Simulation summary

a two-atom system of uncharged Tc and W in free space (in the lowest electronic state located) was studied in scalar-relativistic r2SCAN, where its energy of the next electron configuration found above the lowest at 1.4 Å separation equals 0.52 eV, its energy of the next electron configuration found above the lowest at 1.5 Å separation equals 0.49 eV, its energy of the next electron configuration found above the lowest at 1.6 Å separation equals 0.30 eV, its energy of the next electron configuration found above the lowest at 1.8 Å separation equals 0.09 eV and its energy of the next electron configuration found above the lowest at 2 Å separation equals 0.03 eV.

a two-atom system of uncharged Li and Cd in free space (in the lowest electronic state located) was studied in scalar-relativistic r2SCAN, where its energy of the next electron configuration found above the lowest at 0.125 Å separation equals 0.90 eV, its energy of the next electron configuration found above the lowest at 0.15 Å separation equals 0.87 eV, its energy of the next electron configuration found above the lowest at 0.2 Å separation equals 0.70 eV, its energy of the next electron configuration found above the lowest at 0.25 Å separation equals 0.05 eV, its energy of the next electron configuration found above the lowest at 0.3 Å separation equals 0.60 eV and its energy of the next electron configuration found above the lowest at 0.35 Å separation equals 0.69 eV.

an isolated pair of neutral Be and Sr atoms (lowest electronic state found) was studied in scalar-relativistic r2SCAN, where its energy of the next electron configuration found above the lowest at 1.6 Å separation equals 0.57 eV, its energy of the next electron configuration found above the lowest at 1.8 Å separation equals 0.57 eV, its energy of the next electron configuration found above the lowest at 2 Å separation equals 0.59 eV, its energy of the next electron configuration found above the lowest at 2.2 Å separation equals 0.03 eV, its energy of the next electron configuration found above the lowest at 2.4 Å separation equals 0.41 eV and its energy of the next electron configuration found above the lowest at 2.6 Å separation equals 0.27 eV.

a two-atom system of uncharged Ne and La in free space (in the lowest electronic state located) was studied in scalar-relativistic r2SCAN, where its energy of the next electron configuration found above the lowest at 1.2 Å separation equals 0.09 eV, its energy of the next electron configuration found above the lowest at 1.3 Å separation equals 0.09 eV, its energy of the next electron configuration found above the lowest at 1.4 Å separation equals 0.06 eV, its energy of the next electron configuration found above the lowest at 1.5 Å separation equals 0.05 eV, its energy of the next electron configuration found above the lowest at 1.6 Å separation equals 0.05 eV and its energy of the next electron configuration found above the lowest at 1.8 Å separation equals 0.11 eV.

a two-atom system of uncharged Co and As in free space (in the lowest electronic state located) was studied in scalar-relativistic r2SCAN, where its energy of the next electron configuration found above the lowest at 0.25 Å separation equals 0.71 eV, its energy of the next electron configuration found above the lowest at 0.3 Å separation equals 0.09 eV, its energy of the next electron configuration found above the lowest at 0.35 Å separation equals 0.83 eV, its energy of the next electron configuration found above the lowest at 0.4 Å separation equals 0.33 eV, its energy of the next electron configuration found above the lowest at 0.45 Å separation equals 0.05 eV and its energy of the next electron configuration found above the lowest at 0.5 Å separation equals 0.19 eV.

a two-atom system of uncharged In and Ir in free space (in the lowest electronic state located) was studied in scalar-relativistic r2SCAN, where its energy of the next electron configuration found above the lowest at 0.4 Å separation equals 0.11 eV, its energy of the next electron configuration found above the lowest at 0.45 Å separation equals 0.29 eV, its energy of the next electron configuration found above the lowest at 0.5 Å separation equals 0.21 eV, its energy of the next electron configuration found above the lowest at 1.1 Å separation equals 0.81 eV, its energy of the next electron configuration found above the lowest at 1.5 Å separation equals 0.85 eV and its energy of the next electron configuration found above the lowest at 1.6 Å separation equals 0.41 eV.

Within scalar-relativistic r2SCAN, a two-atom system of uncharged C and Mn in free space (in the lowest electronic state located) is found to have an energy of the next electron configuration found above the lowest at 1.1 Å separation of 0.90 eV, an energy of the next electron configuration found above the lowest at 1.3 Å separation of 0.80 eV and an energy of the next electron configuration found above the lowest at 1.4 Å separation of 0.93 eV.

a two-atom system of uncharged Al and Hf in free space (in the lowest electronic state located) was studied in scalar-relativistic r2SCAN, where its energy of the next electron configuration found above the lowest at 0.25 Å separation equals 0.28 eV, its energy of the next electron configuration found above the lowest at 0.3 Å separation equals 0.06 eV, its energy of the next electron configuration found above the lowest at 0.35 Å separation equals 0.56 eV, its energy of the next electron configuration found above the lowest at 0.6 Å separation equals 0.07 eV, its energy of the next electron configuration found above the lowest at 0.7 Å separation equals 0.96 eV and its energy of the next electron configuration found above the lowest at 0.8 Å separation equals 0.02 eV.

a two-atom system of uncharged Ar and Cr in free space (in the lowest electronic state located) was studied in scalar-relativistic r2SCAN, where its energy of the next electron configuration found above the lowest at 1.6 Å separation equals 0.36 eV, its energy of the next electron configuration found above the lowest at 1.8 Å separation equals 0.20 eV, its energy of the next electron configuration found above the lowest at 2 Å separation equals 0.55 eV and its energy of the next electron configuration found above the lowest at 2.2 Å separation equals 0.81 eV.

a two-atom system of uncharged He and Lu in free space (in the lowest electronic state located) was studied in scalar-relativistic r2SCAN, where its energy of the next electron configuration found above the lowest at 1.4 Å separation equals 0.70 eV, its energy of the next electron configuration found above the lowest at 1.5 Å separation equals 0.62 eV, its energy of the next electron configuration found above the lowest at 1.6 Å separation equals 0.54 eV, its energy of the next electron configuration found above the lowest at 1.8 Å separation equals 0.41 eV, its energy of the next electron configuration found above the lowest at 2 Å separation equals 0.31 eV and its energy of the next electron configuration found above the lowest at 2.2 Å separation equals 0.23 eV.

Within scalar-relativistic r2SCAN, a two-atom system of uncharged Nb and Au in free space (in the lowest electronic state located) is found to have an energy of the next electron configuration found above the lowest at 1.4 Å separation of 0.32 eV, an energy of the next electron configuration found above the lowest at 1.5 Å separation of 0.57 eV, an energy of the next electron configuration found above the lowest at 1.6 Å separation of 0.71 eV, an energy of the next electron configuration found above the lowest at 1.8 Å separation of 0.55 eV, an energy of the next electron configuration found above the lowest at 2 Å separation of 0.30 eV and an energy of the next electron configuration found above the lowest at 2.2 Å separation of 0.17 eV.

a two-atom system of uncharged Co and Ge in free space (in the lowest electronic state located) was studied in scalar-relativistic r2SCAN, where its energy of the next electron configuration found above the lowest at 0.25 Å separation equals 0.34 eV, its energy of the next electron configuration found above the lowest at 0.35 Å separation equals 0.79 eV, its energy of the next electron configuration found above the lowest at 0.5 Å separation equals 0.51 eV, its energy of the next electron configuration found above the lowest at 0.8 Å separation equals 0.92 eV, its energy of the next electron configuration found above the lowest at 1 Å separation equals 0.30 eV and its energy of the next electron configuration found above the lowest at 1.1 Å separation equals 0.03 eV.